Simulation summary

crystal	system	functional	remark	ΔE‡_elec(gas) contribution to ΔG‡ (25 °C) [kJ/mol]	continuum solvation contribution to the Gibbs energy of activation at 25 °C [kJ/mol]	zero-point vibrational energy (ZPVE) contribution to the Gibbs energy of activation at 25 °C [kJ/mol]	thermal enthalpy contribution to the Gibbs free energy of activation at 25 °C [kJ/mol]	−TΔS‡ at 25 °C [kJ/mol]
W–O bond-breaking reaction of the WO3 model cluster WO2(OH)-OWO2OH with AcOH in water	3 further explicit waters, etchant at 1 mol/L, a path on which the metal first binds the new group	ωB97M-V/SMD//B3LYP-D4	this method missed its lab check; the metal has fewer neighbors than in many solids, so may react far more easily than its film; the metal may hold too few waters; ωB97M-V's barriers on metals are below measured ones; forms with a further bridge, which can be much lower, were left out	-86.5	137.7	-7.8	-0.4	-0.6
aqueous-phase scission of the molybdenum–oxygen bond in MoO2(OH)-OMoO2OH (a molecular model for MoO3) by the F⁻ ion	6 further explicit waters, etchant at 1 mol/L, a path on which the metal first binds the new group	ωB97M-V/SMD//B3LYP-D4	this method missed its lab check; rough, as its top isn't a saddle; the metal has fewer neighbors than in many solids, so may react far more easily than its film; the metal may hold too few waters; ωB97M-V's barriers on metals are below measured ones; forms with a further bridge, which can be much lower, were left out	78.9	-22.5	-11.3	-1.0	-1.1
the aqueous cleavage of the Zn-O bond of Zn(OH)(H2O)2-OGa(OH)2(H2O) (a cluster model of an oxide of In, Ga, Zn or Sn, such as IGZO or ITO) by HCl	3 further explicit waters, etchant at 1 mol/L, its parts already together, a path on which the metal first binds the new group	ωB97M-V/SMD//B3LYP-D4	this method missed its lab check; the metal has fewer neighbors than in many solids, so may react far more easily than its film; the metal may hold too few waters; ωB97M-V's barriers on metals are below measured ones; forms with a further bridge, which can be much lower, were left out	-11.7	29.7	0.1	-2.8	5.4
the aqueous cleavage of the As-O bond of As(OH)2-OAs(OH)2 (a cluster model of the native oxide of a III-V compound of As) by OH⁻	3 further explicit waters, etchant at 1 mol/L, associative path	ωB97M-V/SMD//B3LYP-D4	this method missed its lab check	40.4	7.2	-4.6	-2.0	5.1
aqueous YF2(H2O)-OY(OH)2(H2O) + H3PO4 reaction (Y–O cleavage, Y2O3 cluster model)	3 further explicit waters, etchant at 1 mol/L, a path on which the metal first binds the new group	ωB97M-V/SMD//B3LYP-D4	this method missed its lab check; rough, as its top isn't a saddle; the metal has fewer neighbors than in many solids, so may react far more easily than its film; the metal may hold too few waters; ωB97M-V's barriers on metals are below measured ones; forms with a further bridge, which can be much lower, were left out	-27.9	49.1	11.9	-8.8	17.7
aqueous-phase scission of the scandium–nitrogen bond in ScCl2(H2O)-NHSc(OH)2(H2O) (a molecular model for ScN) by the F⁻ ion	3 further explicit waters, etchant at 1 mol/L, a path on which the metal first binds the new group	ωB97M-V/SMD//B3LYP-D4	this method missed its lab check; the metal has fewer neighbors than in many solids, so may react far more easily than its film; the metal may hold too few waters; ωB97M-V's barriers on metals are below measured ones; forms with a further bridge, which can be much lower, were left out	-22.4	81.4	-0.7	-4.3	9.2
aqueous cleavage of the Si-O bond of Si(OSiH3)2(O⁻)-OSiH3 (a cluster model of SiO2 in an alkali) by HF with H3O⁺	3 further explicit waters, etchant at 1 mol/L, its parts already together, associative path	ωB97M-V/SMD//B3LYP-D4	this method missed its lab check	31.3	-14.6	9.3	-6.5	17.2
the aqueous cleavage of the Si-O bond of Si(OH)2F-OSiH3 (a cluster model of SiO2) by HF2⁻	6 further explicit waters, etchant at 1 mol/L, associative path	ωB97M-V/SMD//B3LYP-D4	this method missed its lab check	-42.1	10.7	11.3	-2.4	59.6
reaction of the HF2⁻ anion with SiF3–OSi(OH)3 (model compound for SiO2) that cleaves the Si–O linkage in water	no further explicit waters, etchant at 1 mol/L, associative path	ωB97M-V/SMD//B3LYP-D4	this method missed its lab check; with so few waters the barrier may be far off	68.4	-9.4	-8.7	-2.6	7.7
the aqueous oxidation of the Si-Ge bond of SiF3-Ge(GeH3)3 (a cluster model of SiGe) by peracetic acid	3 further explicit waters, etchant at 1 mol/L, multistep oxidation	ωB97M-V/SMD//B3LYP-D4	this method missed its lab check; ωB97M-V's barriers for Ge and SiGe are far above those from measured etch rates	60.9	-76.0	5.7	-4.1	67.1
H3O⁺-assisted Si–O bond scission by HF in the gallium silicate cluster SiF3-OGa(OH)2(H2O) in water	3 further explicit waters, etchant at 1 mol/L, its parts already together, associative path	ωB97M-V/SMD//B3LYP-D4	this method missed its lab check; the metal has fewer neighbors than in many solids, so may react far more easily than its film; the metal may hold too few waters; forms with a further bridge, which can be much lower, were left out	-6.7	45.7	1.3	0.4	-1.2
Si(SiH3)F2-H + OH⁻ + N(CH3)4⁺ (aq), Si-H bond cleavage (Si cluster)	3 further explicit waters, etchant at 1 mol/L, its parts already together, associative path	ωB97M-V/SMD//B3LYP-D4	this method missed its lab check; another path, with a much lower barrier, may be taken instead	61.8	21.8	-16.4	-0.6	-0.6